compound	space group	system	theory	remark	total magnetic moment per atom [μB per atom]	measured
orthorhombic Hf2N4VZr	Pmmm	under 9 GPa pressure	DFT-PBEsol	doubtful: the cells may be in different spin or electronic states, so their differences needn't come from the stated change	0.10	-
rock-salt CoO	Fm-3m	+1.6% biaxial strain in the (110) plane, other dimensions held	DFT-HSE06	not the ground state	1.50	-
L12 Fe3Ga	-	-1.5% axial strain in the [111] direction	HISS	doubtful: the cells may be in different spin or electronic states, so their differences needn't come from the stated change	1.98	-
hexagonal MnTe	P63/mmc	-1% equibiaxial strain in (0001)	DFT-r2SCAN	-	0.00	-
NbCo4Al3	I4/mmm	-	DFT-r2SCAN	-	0.28	-
ZnCoSe2	P-4m2	-	optB88-vdW	not the ground state	0.66	-
rhombohedral Fe6Ge4Sc	R-3m	parallel (FM) spin order	DFT (LDA)	-	0.76	-
Mo2TaVSe8	Pmm2	-	DFT (LDA)	-	0.00	-
tetragonal Cd4MnRh2	P4/mmm	in the MnRh2Ga4 lattice	optB88-vdW	-	0.00	-
ClOV	-	freestanding sheet, under an in-plane biaxial strain of +4.8%	WC	-	0.67	-
rhombohedral Al4CrPt2	R-3m	-	DFT-PBEsol	-	0.00	-
Sc3VO6	R3	-	SCAN	-	0.20	-
trigonal MnRh3Sc2	P-3m1	-	mBEEF	-	0.78	-
tetragonal CdCoMnSi	P4mm	+1.2% equibiaxial strain in (100)	DFT-PBEsol	-	0.63	-
cubic CoCu4Zr	F-43m	-	WC	-	0.08	-
VCu8	I4/mmm	on the lattice of VRh8	r2SCAN+D3(BJ)	-	0.34	-
cubic CoPd	Pm-3m	-	WC	-	1.11	CoPd (Fm-3m): saturation moment per atom = 1.16 μB (extrapolated to 0 K and infinite field, magnetic induction)
RhCo4Ga5	P4/mmm	-	DFT-r2SCAN	-	0.18	-
tetragonal CrIr6Mo	P4/mmm	-	DFT-r2SCAN	-	0.28	-
orthorhombic Ag4Co	Ibam	-	DFT-PBEsol	-	0.32	-
tetragonal CoPd4	I4/m	ferromagnetic order	DFT-PBEsol	-	0.68	-
cubic PbU	Pm-3m	-	DFT-r2SCAN	-	1.87	-
HgFeC4N4S4	I-4	-	MS-B86bl	-	0.29	-
tetragonal Al3Fe2Ni	P4/mmm	in the Fe2IrAl3 lattice	DFT-r2SCAN	-	0.64	-